Relaxed structures from a DFT study of Sc on Mg's site next to Ti on Mg's site in MgO (Fm-3m)

They can include metastable forms, forms that only their symmetry keeps from distorting, and reference structures, such as a clean host or a free molecule. Many lattices were held, and may come from another functional. Learned potentials proposed many of the starting structures, and made any amorphous part.

A supercell with the defect (78 Mg, 80 O, 1 Sc and 1 Ti atoms, net moment 3 μB), relaxed in HSE06:
160
Lattice="4.2038 8.4076 -8.4076 8.4076 8.4076 4.2038 8.4076 -8.4076 4.2038" pbc="T T T"
Mg 4.242 6.304 -6.27
O 6.316 6.302 -6.295
Mg 8.41 6.306 -6.302
Mg 6.298 8.406 -6.306
O 8.41 8.407 -6.3
O 8.379 2.128 -4.204
Mg 10.494 2.134 -4.204
O 12.602 2.14 -4.203
O 2.101 4.203 -4.202
Mg 4.202 4.2 -4.196
O 6.3 4.208 -4.201
Mg 8.401 4.209 -4.204
O 10.503 4.212 -4.204
O 4.205 6.297 -4.188
Mg 6.31 6.307 -4.194
O 8.409 6.306 -4.201
Mg 10.509 6.306 -4.204
O 6.314 8.408 -4.193
Mg 8.406 8.407 -4.204
O 10.51 8.406 -4.204
O 8.409 10.512 -4.205
Mg 10.509 10.5 -4.205
O 10.52 12.594 -4.205
Mg 6.297 0.003 -2.097
O 8.395 0.002 -2.09
Mg 10.506 0.039 -2.067
O 2.099 2.099 -2.1
Mg 4.198 2.099 -2.097
O 6.3 2.103 -2.099
Mg 8.4 2.107 -2.101
O 10.505 2.113 -2.092
Mg 12.611 2.095 -2.104
O 14.712 2.101 -2.102
O 4.201 4.201 -2.098
Mg 6.303 4.203 -2.101
O 8.406 4.204 -2.101
Mg 10.511 4.207 -2.099
O 12.612 4.207 -2.099
Mg 14.71 4.201 -2.104
O 6.306 6.305 -2.101
Mg 8.411 6.303 -2.105
O 10.513 6.306 -2.105
Mg 12.612 6.305 -2.104
O 14.711 6.306 -2.105
Mg 6.307 8.41 -2.105
O 8.411 8.408 -2.106
Mg 10.513 8.406 -2.105
O 12.613 8.407 -2.105
Mg 14.707 8.41 -2.109
Mg 8.408 10.512 -2.107
O 10.511 10.508 -2.104
Mg 12.613 10.503 -2.097
O 14.711 10.507 -2.103
Mg 10.514 12.593 -2.089
O 12.612 12.601 -2.09
Mg 14.718 12.607 -2.101
O 12.612 0.001 -2.002
Mg 6.303 -2.103 0.002
O 8.406 -2.102 0.001
Mg 10.51 -2.101 0.016
O 2.139 -0.01 0.001
Mg 4.205 -0.001 0.002
O 6.302 -0.001 0.003
Mg 8.401 0.002 0.005
O 10.498 0.003 0.015
Mg 12.613 0.003 0.024
Mg 2.089 2.09 0.001
O 4.203 2.103 0.003
Mg 6.302 2.1 -0.002
O 8.404 2.101 0
Mg 10.511 2.109 0.007
O 12.612 2.11 0.01
Mg 14.712 2.101 -0.001
Mg 4.2 4.2 0
O 6.304 4.203 -0.001
Mg 8.411 4.199 -0.006
O 10.512 4.205 0
Mg 12.613 4.203 -0.002
O 14.717 4.206 -0.003
Mg 16.816 4.205 -0.003
Mg 6.309 6.307 -0.016
O 8.412 6.297 -0.015
Mg 10.518 6.306 -0.008
O 12.615 6.305 -0.003
Mg 14.704 6.306 -0.003
O 16.798 6.317 -0.002
Sc 19.014 6.402 -0.001
Ti 20.926 8.315 0
Mg 8.412 8.41 -0.025
O 10.518 8.407 -0.011
Mg 12.608 8.408 0.001
O 14.702 8.412 -0.001
Mg 16.763 8.44 -0.001
O 18.767 8.512 -0.001
Mg 10.507 10.505 0.003
O 12.608 10.509 0.004
Mg 14.702 10.52 0.002
O 8.408 8.408 2.003
O 4.206 -4.202 2.102
Mg 6.306 -4.201 2.099
O 8.407 -4.2 2.098
Mg 10.506 -4.208 2.105
O 6.306 -2.102 2.102
Mg 8.405 -2.103 2.102
O 10.508 -2.103 2.104
Mg 12.611 -2.106 2.105
Mg 6.303 -0.002 2.103
O 8.404 -0.002 2.103
Mg 10.506 0 2.104
O 12.61 -0.001 2.104
Mg 4.2 2.099 2.101
O 6.305 2.099 2.101
Mg 8.409 2.095 2.096
O 10.51 2.1 2.102
Mg 12.614 2.105 2.101
O 14.716 2.106 2.098
O 4.208 4.208 2.104
Mg 6.31 4.185 2.088
O 8.41 4.193 2.089
Mg 10.517 4.199 2.1
O 12.616 4.205 2.1
Mg 14.714 4.205 2.098
O 16.822 4.212 2.096
O 6.31 6.31 2.074
Mg 8.447 6.303 2.067
O 10.521 6.302 2.092
Mg 12.614 6.306 2.099
O 14.712 6.307 2.101
Mg 16.797 6.312 2.114
O 18.921 6.31 2.128
Mg 10.502 8.406 2.105
O 12.613 8.406 2.1
Mg 8.407 -4.2 4.204
O 10.511 -4.203 4.205
O 8.407 -2.102 4.203
Mg 10.507 -2.104 4.2
O 12.611 -2.103 4.202
Mg 8.407 -0.003 4.202
O 10.508 -0.003 4.199
Mg 12.609 0.001 4.196
O 14.707 0.003 4.188
O 8.412 2.091 4.202
Mg 10.52 2.093 4.202
O 12.618 2.098 4.2
Mg 14.717 2.108 4.194
O 16.817 2.111 4.191
Mg 8.44 4.152 4.203
O 10.537 4.177 4.203
Mg 12.619 4.198 4.203
O 14.716 4.206 4.199
Mg 16.816 4.203 4.204
O 8.512 6.156 4.203
Mg 10.541 6.29 4.204
O 12.62 6.299 4.204
Mg 12.593 -2.098 6.291
O 12.601 0.002 6.291
Mg 14.712 0.039 6.27
Mg 12.607 2.108 6.304
O 14.711 2.113 6.295
Mg 16.814 2.095 6.308
